DFT results

[r²SCAN] RbPb2Br5 (space group I4/mcm, #140): shear modulus = 10 GPa, elastic modulus (E) = 24 GPa
[r²SCAN] BaPbF4 (space group R-3m, #166): K0 = 69 GPa
[HSE] Tl2CaTa2O7 (space group C2/m, #12): calculated band gap = 2.68 eV
[r2SCAN+rVV10] Mg2H2O (space group P-3m1, #164): formation enthalpy = -1.32 eV/atom
[r2SCAN+U] SrFe(SO4)2 (space group P-1, #2) (remark: the magnetic order is undecided): net spin moment = 0.00 Bohr magnetons per atom
[r2SCAN+rVV10] PbAl2GeO6 (space group R-3, #148): net spin moment = 0.00 Bohr magnetons per atom
[r²SCAN] ZrCoNi4 (space group F-43m, #216): mean atomic volume = 12.4 Å^3/atom
[GGA-PBE] Ca(BF4)F (space group C2/c, #15): mean atomic volume = 16.9 Å^3/atom
[r2SCAN+rVV10] Cs2P3 (space group Fmmm, #69): formation enthalpy = -0.62 eV/atom
[GGA-PBEsol] YPaPt2 (space group Pmmn, #59): formation enthalpy = -1.07 eV/atom
[diffusion Monte Carlo on cohesion (with LDA's fixed nodes)] (NH4)2HPO4 (space group P21/c): E_coh (DMC) = 3.89 eV/atom
[GGA-PBEsol] EuTe (space group F-43m, #216): f → unoccupied band transition energy within Hubbard-I = 2.2 eV